## a-Si$_{3}$N$_{4}$, point defect $\mathrm{Co_{i}}$, avg. over sites
HSE06 results
remark: this method failed its lab check in oxides; a learned potential made the glass
effective electron–electron correlation energy U (charge state +1): 1.36 eV

## a-Al$_{17.1}$Si$_{13.4}$Ba$_{11.3}$O$_{47.1}$N$_{11.1}$
r2SCAN+rVV10 results
remark: a learned potential made the glass
average Z*(Al): 2.57 e
average Z*(Ba): 2.64 e
average Z*(N): -2.20 e
average Z*(O): -1.90 e
average Z*(Si): 3.01 e